First-principles data

With LAK on r²SCAN geometries, we obtain for an O atom (bonded to 2 In and 1 Zn at 1.87 to 2.14 Å) in amorphous In-Ga-Zn oxide (In:Ga:Zn = 4:2:3) (defect-free, quenched sample 3) (remark: such values missed their lab check; a learned potential made the glass) an electric quadrupole coupling constant C_Q of the O-17 nucleus of 5.08 MHz.
Calculations on an O atom (bonded to 2 Ga and 1 Zn at 1.81 to 1.99 Å) (the 3rd highest in coupling of 3 such) in a-GaZnO (Ga:Zn = 2:1) (defect-free, quenched sample 1) with r²SCAN with semicore states (remark: such values missed their lab check; a learned potential made the glass) yield an electric quadrupole coupling constant C_Q of the O-17 nucleus of 5.39 MHz.
Calculations on an O atom (bonded to 1 Ga and 2 Zn at 1.82 to 1.98 Å) in InGaZnO₄ (amorphous) (defect-free, quenched sample 5) with HSE06 on r²SCAN geometries (remark: such values missed their lab check; a learned potential made the glass) yield an electric quadrupole coupling constant C_Q of the O-17 nucleus of 5.38 MHz.
With LAK on r²SCAN geometries, we obtain for an O atom (bonded to 3 In and 1 Zn; 3.33 Å from the defect) at an O vacancy (charge +2; the missing O was bonded to 2 In and 1 Zn; nearest metals Zn at 2.2 Å, In at 2.3 Å, In at 2.7 Å, Zn at 3.2 Å and In at 3.3 Å) in amorphous indium gallium zinc oxide with an atomic ratio of In:Ga:Zn = 5:1:3 (remark: such values missed their lab check; a learned potential made the glass) an electric quadrupole coupling constant C_Q of the O-17 nucleus of 3.17 MHz.
Calculations on an O atom (bonded to 3 In; 3.34 Å from the defect) at interstitial H (charge -1; as a hydroxyl; nearest metals Zn at 2.4 Å, In at 2.5 Å, In at 2.5 Å, In at 2.6 Å and In at 2.9 Å) in amorphous indium gallium zinc oxide with an atomic ratio of In:Ga:Zn = 2:3:1 with HSE06 on r²SCAN geometries (remark: such values missed their lab check; a learned potential made the glass; metals trap two of the electrons, and in HSE06 such forms are almost never as stable as charge +1; includes a lasting rearrangement of the glass) yield an electric quadrupole coupling constant C_Q of the O-17 nucleus of -4.41 MHz.
With HSE06 on r²SCAN geometries, we obtain for an O atom (bonded to 2 In and 2 Zn; 2.80 Å from the defect) at an O vacancy (charge 0; the missing O was bonded to 2 In and 2 Zn; nearest metals In at 1.7 Å, Zn at 2.2 Å, In at 2.4 Å, Zn at 2.6 Å and Zn at 3.3 Å) in a-InZnO (In:Zn = 2:1) (remark: such values missed their lab check; a learned potential made the glass) an electric quadrupole coupling constant C_Q of the O-17 nucleus of -2.73 MHz.
With LAK on r²SCAN geometries, we obtain for an O atom (bonded to 1 In and 2 Ga; 2.68 Å from the defect) at an O vacancy holding two H (charge 0; as two H on metals; the missing O was bonded to 1 In and 2 Ga; nearest metals Ga at 1.9 Å, Ga at 2.0 Å, In at 2.2 Å, In at 3.5 Å and Ga at 3.7 Å) in amorphous In-Ga oxide (In:Ga = 1:1) (remark: such values missed their lab check; a learned potential made the glass) an electric quadrupole coupling constant C_Q of the O-17 nucleus of 3.96 MHz.
With DFT (r2SCAN), we obtain for an O atom (bonded to 1 In and 3 Zn at 2.01 to 2.15 Å) in a-InZnO (In:Zn = 1:5) (defect-free, quenched sample 2) (remark: such values missed their lab check; a learned potential made the glass) an electric quadrupole coupling constant C_Q of the O-17 nucleus of -1.39 MHz and an asymmetry parameter η of the electric field gradient tensor of 0.50.
With DFT (r2SCAN), we obtain for an O atom (bonded to 1 In, 1 Ga and 1 Zn at 1.80 to 2.11 Å) in amorphous indium gallium zinc oxide with an atomic ratio of In:Ga:Zn = 1:3:2 (defect-free, quenched sample 3) (remark: such values missed their lab check; a learned potential made the glass) an electric quadrupole coupling constant C_Q of the O-17 nucleus of 5.17 MHz and an asymmetry parameter η of the electric field gradient tensor of 0.70.
Calculations on an O atom (bonded to 1 In, 2 Ga and 1 Zn; 2.05 Å from the defect) at interstitial H (charge -1; as a hydroxyl; nearest metals Ga at 2.4 Å, Zn at 2.6 Å, Ga at 2.6 Å, Ga at 2.6 Å and In at 2.9 Å) in amorphous In-Ga-Zn oxide (In:Ga:Zn = 2:1:1) with LAK on r²SCAN geometries (remark: such values missed their lab check; a learned potential made the glass; the structure isn't a minimum in HSE06; metals trap two of the electrons, and in HSE06 such forms are almost never as stable as charge +1; includes a lasting rearrangement of the glass; the sign means little, as η is near 1) yield an electric quadrupole coupling constant C_Q of the O-17 nucleus of 2.01 MHz.
With HSE06 on r²SCAN geometries, we obtain for an O atom (bonded to 2 In, 1 Ga and 1 Zn; 2.84 Å from the defect) at an O vacancy holding one H (charge -1; as H on metal; the missing O was bonded to 1 In, 1 Ga and 1 Zn; nearest metals In at 1.7 Å, In at 2.0 Å, In at 2.3 Å, Zn at 2.3 Å and Zn at 3.7 Å) in amorphous indium gallium zinc oxide with an atomic ratio of In:Ga:Zn = 5:1:6 (remark: such values missed their lab check; a learned potential made the glass; the structure isn't a minimum in HSE06; metals trap two of the electrons, and in HSE06 such forms are almost never as stable as charge +1) an electric quadrupole coupling constant C_Q of the O-17 nucleus of 3.30 MHz.
With LAK on r²SCAN geometries, we obtain for an O atom (bonded to 1 In and 2 Zn; 2.65 Å from the defect) at an O vacancy holding two H (charge 0; as two H on metals; the missing O was bonded to 1 In and 3 Zn; nearest metals Zn at 2.1 Å, Zn at 2.1 Å, Zn at 2.3 Å, In at 2.3 Å and Zn at 3.2 Å) in amorphous In-Zn oxide (In:Zn = 1:3) (remark: such values missed their lab check; a learned potential made the glass) an electric quadrupole coupling constant C_Q of the O-17 nucleus of 4.55 MHz.
With r²SCAN with semicore states, we obtain for an O atom (bonded to 1 Ga and 2 Zn at 1.80 to 1.96 Å) in a-GaZnO (Ga:Zn = 1:1) (defect-free, quenched sample 2) (remark: such values missed their lab check; a learned potential made the glass; the sign means little, as η is near 1) an electric quadrupole coupling constant C_Q of the O-17 nucleus of -4.41 MHz.
With HSE06 on r²SCAN geometries, we obtain for an O atom (bonded to 3 Ga; 3.97 Å from the defect) at interstitial H (charge +1; as a hydroxyl; nearest metals Ga at 2.5 Å, Ga at 2.5 Å, Ga at 2.7 Å, Ga at 2.8 Å and Ga at 3.1 Å) in a-InGaO (In:Ga = 1:5) (remark: such values missed their lab check; a learned potential made the glass) an electric quadrupole coupling constant C_Q of the O-17 nucleus of 5.62 MHz.
Calculations on an O atom (bonded to 3 In and 1 Zn at 2.09 to 2.22 Å) in amorphous In-Ga-Zn oxide (In:Ga:Zn = 3:2:1) (defect-free, quenched sample 1) with LAK on r²SCAN geometries (remark: such values missed their lab check; a learned potential made the glass) yield an electric quadrupole coupling constant C_Q of the O-17 nucleus of 3.42 MHz.
With HSE06 on r²SCAN geometries, we obtain for an O atom (bonded to 2 In and 1 Ga; 2.78 Å from the defect) at an O vacancy holding one H (charge -1; as H on metal; the missing O was bonded to 3 In; nearest metals In at 2.1 Å, In at 2.1 Å, In at 3.1 Å, In at 3.6 Å and Ga at 3.7 Å) in amorphous indium gallium zinc oxide with an atomic ratio of In:Ga:Zn = 10:1:1 (remark: such values missed their lab check; a learned potential made the glass; it may ionize in a larger cell; metals trap two of the electrons, and in HSE06 such forms are almost never as stable as charge +1; includes a lasting rearrangement of the glass) an electric quadrupole coupling constant C_Q of the O-17 nucleus of 5.85 MHz.